When Pt₆PdGe (Fmmm, No. 69) is calculated with r²SCAN, the unscreened plasma energy of the conduction electrons is 4.46 eV, the smallest principal Drude plasma energy ħω_p is 3.74 eV, the plasmonic quality factor −ε1/ε2 at 633 nm is 0.64, the total solar absorptance of an opaque surface is 28 %, the visible transmittance T_vis at a film thickness of 10 nm is 19 % and the hyperbolic bandwidth is 0.00 eV.

We ran r²SCAN on GaMgYGe₂ (P3m1, No. 156) and found that its average volume of yttrium atoms by Bader partitioning is 16.6 Å^3, its average volume of magnesium atoms by Bader partitioning is 6.4 Å^3, its average volume of gallium atoms by Bader partitioning is 20.9 Å^3 and its average volume of germanium atoms by Bader partitioning is 32.4 Å^3.

We ran r²SCAN on AlAu₂ (Pnma, No. 62) and found that its ε2 at 0.5 eV excluding the intraband (Drude) term is 53, its ε2 at 0.75 eV excluding the intraband (Drude) term is 30, its ε2 at 1 eV excluding the intraband (Drude) term is 30, its ε2 at 1.25 eV excluding the intraband (Drude) term is 36, its ε2 at 1.5 eV excluding the intraband (Drude) term is 38 and its ε2 at 2 eV excluding the intraband (Drude) term is 25.

When TaTeBr9 (P21/m) is calculated with r²SCAN+rVV10 shifted to the HSE06 gap, the static index of refraction (electronic only) is 2.29, the high-frequency dielectric constant is 5.23, the n at 589 nm is 2.50, the Δn(λ → ∞) is 0.047, the optical birefringence at 589 nm is 0.091 and the V-number is 6.5.

We ran r²SCAN+rVV10 on ScCuSb₂S₅ (Cmc2₁, No. 36) and found that its Pugh's ratio B/G is 1.41, its speed of sound (longitudinal) is 3.86 km/s, its transverse acoustic velocity is 2.33 km/s, its Debye sound velocity vD is 2.57 km/s, its θ_Debye is 273 K and its glass limit of κ_lat is 0.60 W m-1 K-1.

When RuLiF₄ (P2₁/c, No. 14) is calculated with r²SCAN, the electron DOS mass mde is 15 m₀, the effective density of states in the conduction band at 300 K is 1.5e+21 cm^-3, the energy separation to the next conduction band of the same spin is 0.00 eV, the energy offset to the CBM of the other spin channel is 0.58 eV, the mh is 16 m₀ and the m*_DOS,h is 20 m₀.

When Y3Ir2Sn4 (C2/m) is calculated with r²SCAN, the number of electrons in occupied 4d states per Y atom is 2.1, the EF-referenced center of mass of the occupied Y 4d partial DOS is -2.32 eV, the number of electrons in occupied 5d states per Ir atom is 8.1, the EF-referenced center of mass of the occupied Ir 5d partial DOS is -2.70 eV, the number of electrons in occupied 5s states per Sn atom is 1.4 and the EF-referenced center of mass of the occupied Sn 5s partial DOS is -7.94 eV.

We ran r²SCAN on Sr2Ru5Ga9 (I4/mmm) and found that its density of states at the Fermi level is 0.39 per eV per atom.